Simulation summary

With r2SCAN, we obtain for BiSn₄PTe₄ in No. 8 (species: O2) an energy given off on taking up O2 of 6.42 eV per molecule and a mass that the first step takes up as O2 of 4.6 %. Calculations on MgCr2O4 in Fd-3m (species: O2, start: crystal) with r²SCAN+U yield an energy given off on taking up O2 of 1.11 eV per molecule and a mass that the first step takes up as O2 of 16.6 %. With r2SCAN, we obtain for intermetallic W₂CuGaAl₄ in No. 115 (species: O2) an energy given off on taking up O2 of 10.67 eV per molecule and a mass that the first step takes up as O2 of 11.7 %.